Simulation summary

compound & space group & method & result & expt. \\
\hline
CsBaIr & Pnma & PBE & V/N 35 Å^3/atom & - \\
LiSbS2 & Pnma & DD-r²SCANH with spin-orbit coupling & computed band-gap energy 2.6 eV & - \\
ScMgH5 & P4/mmm & r2SCAN & ρ 2.35 g cm⁻³; energy above the lowest-energy combination of other phases 81 meV atom⁻¹; cohesive energy Ec 2.86 eV/atom; Fermi-level density of states 0.02 per eV per atom & - \\
thallium aluminum molybdate & P3̄m1 & r2SCAN & formation energy from the elements -2.3 eV/atom & - \\
Heusler LuPd₂In & - & PBE & V/N 19 Å^3/atom & - \\
Li₃BeH₅ & Fm3̄m & PBEsol, harmonic & PBEsol frequency of the lowest zone-center optical mode (imaginary given as negative) -92 cm^-1; ω_max(Γ) (PBEsol, no NAC) 1790 cm^-1; lowest phonon frequency at cell-doubling q-points (PBEsol, negative if imaginary) 86 cm^-1; largest imaginary phonon frequency from PBEsol (shown as negative, 0 if none) -92 cm^-1; maximum phonon frequency (PBEsol) 1833 cm^-1 & - \\
Gd2Mg3Tl3 & Cmmm & r2SCAN & ρ 8.25 g cm⁻³; energy above the lowest-energy combination of other phases 32 meV atom⁻¹; cohesive energy Ec 2.72 eV/atom; Fermi-level density of states 0.59 per eV per atom & - \\
K2PtTe & Cmcm & HSE06 & computed Eg^dir 1.01 eV & - \\
CsRbLu2O4 & Pnma & DD-RSH-CAM with spin-orbit coupling & computed band-gap energy 6.1 eV & - \\
SrSiF6 & P42/mcm & r2SCAN & V/N 13 Å^3/atom & - \\
Tl₂Ti₄O₉ & C2/m & r2SCAN & formation energy from the elements -2.8 eV/atom & - \\
manganese(II) fluoride & P3̄1m & r²SCAN+U & ρ 3.99 g cm⁻³ & MnF2 (tetragonal, P42/mnm): density 3.93 g/cm³ \\
LaHfN₂ & P4/nmm & r2SCAN & formation energy from the elements -1.7 eV/atom & - \\
Y₂Rh₂In & P4/mbm & PBE & bulk modulus B0 96 GPa & - \\
Li₄Cr₂Ti₃O₁₁ & C2/m & r2SCAN & total magnetic moment per atom 0.0 μB/atom & - \\
Ba3BeS4 & I-43m & HSE06 & computed band-gap energy 3.2 eV & - \\
Cs2TlBi & C2/c & PBE & computed band-gap energy 0.0 eV & - \\
CsMoF4 & P4/mmm & r²SCAN+U & formation energy from the elements -2.9 eV/atom & - \\
GdMg2N2 & P-3m1 & r2SCAN & V/N 13 Å^3/atom & - \\
HS₂Br₃ & P1 & rev-vdW-DF2 & total magnetic moment per atom 0.0 μB/atom & - \\
lithium disilicate & Ccc2 & G₀W₀@r²SCAN & offset of the lowest direct bandgap above the fundamental bandgap in one-shot GW before excitonic corrections 0.12 eV & - \\
NbNiGe & Pnma & r2SCAN & ρ 8.78 g cm⁻³; energy above the lowest-energy combination of other phases -99 meV atom⁻¹; cohesive energy Ec 5.52 eV/atom; Fermi-level density of states 0.55 per eV per atom & - \\
WCrB2 & Amm2 & r2SCAN & total magnetic moment per atom 0.0 μB/atom & - \\
Na₃LaAl₂P₄ & P2/m & HSE06 & computed Eg^dir 1.26 eV & - \\